{"compound": "interstitial H near the interface of amorphous HfO2 on amorphous SiO2", "system": "4.0 Å into the amorphous HfO2 from interface 1, bonded to 1 O at charge +2, bonded to 3 Hf at charge -1", "method": "TASK", "remark": "one site in one model; its depth differs with its charge; the same calculation in HSE06 missed its lab check", "(+1/-1) charge transition level above the a-HfO2 VBM [eV]": 3.41}